## a shorted capacitor of wurtzite AlN (0001) between Ta-ended TaC(111) electrodes, 8 cation planes thick, rock-salt TaC strained to fit the film, abrupt single-domain model
r²SCAN+rVV10 results
remark: not checked against measurements
algebraically smaller principal strain of the electrode made commensurate with the film (compression negative): -1.5 %
maximum in-plane principal strain applied to the electrode to match the film (positive for tension): -1.5 %

## Ni(111)/wz-GaN(0001)/Ni(111) heterostructure under short-circuit conditions, t$_{FE}$ = 8 cation layers, Ni (FCC) strained to match the FE, single domain, abrupt metal/FE interfaces
r²SCAN+rVV10 results
remark: not checked against measurements
algebraically smaller principal strain of the electrode made commensurate with the film (compression negative): -1.9 %
maximum in-plane principal strain applied to the electrode to match the film (positive for tension): -1.9 %

## Pca21 Hf$_{0.5}$Zr$_{0.5}$O$_2$(001) capacitor with LaO-terminated LaNiO$_3$(001) electrodes under short-circuit boundary conditions, 8 cation planes thick, ordered alloy, cubic perovskite LaNiO3 strained to fit the film, abrupt single-domain model, polarization counted from cubic fluorite
r²SCAN+rVV10 results
remark: not checked against measurements
algebraically smaller principal strain of the electrode made commensurate with the film (compression negative): -6.2 %
maximum in-plane principal strain applied to the electrode to match the film (positive for tension): -2.3 %

## CoAl/HfO$_2$/CoAl capacitor (polar Pca2_1 (001) film, (110) electrodes, short-circuited), thickness 8 cation planes, CsCl-structured CoAl strained in plane to the ferroelectric, atomically sharp interfaces, monodomain, polarization with respect to the cubic fluorite phase
r²SCAN+rVV10 results
remark: not checked against measurements
algebraically smaller principal strain of the electrode made commensurate with the film (compression negative): -7.3 %
maximum in-plane principal strain applied to the electrode to match the film (positive for tension): -5.6 %

## short-circuited capacitor of tetragonal P4mm KNbO$_3$(001) with Ru-terminated RuAl(001) electrodes, 17 cation-containing layers, NbO$_2$ facing the electrodes, RuAl of CsCl type strained into registry with the film, atomically abrupt, monodomain
r²SCAN+rVV10 results
remark: not checked against measurements
algebraically smaller principal strain of the electrode made commensurate with the film (compression negative): -5.8 %
maximum in-plane principal strain applied to the electrode to match the film (positive for tension): -5.8 %

## a shorted capacitor of polar (Pca21) HfO2 (001) between Si-ended MoSi2(001) electrodes, 8 cation planes thick, tetragonal MoSi2 strained to fit the film, abrupt single-domain model, polarization counted from cubic fluorite
r²SCAN+rVV10 results
remark: not checked against measurements
algebraically smaller principal strain of the electrode made commensurate with the film (compression negative): -0.9 %
maximum in-plane principal strain applied to the electrode to match the film (positive for tension): 3.3 %

## a shorted capacitor of polar (Pca21) HfO2 (001) between Zr-ended ZrN(111) electrodes, 8 cation planes thick, rock-salt ZrN strained to fit the film, abrupt single-domain model, polarization counted from cubic fluorite
r²SCAN+rVV10 results
remark: not checked against measurements
algebraically smaller principal strain of the electrode made commensurate with the film (compression negative): -6.9 %
maximum in-plane principal strain applied to the electrode to match the film (positive for tension): 3.2 %

## a shorted capacitor of tetragonal (P4mm) BaTiO3 (001) between Pt(001) electrodes, 21 cation planes thick, ending in TiO2, fcc Pt strained to fit the film, abrupt single-domain model
r²SCAN+rVV10 results
remark: not checked against measurements
algebraically smaller principal strain of the electrode made commensurate with the film (compression negative): 0.8 %
maximum in-plane principal strain applied to the electrode to match the film (positive for tension): 0.8 %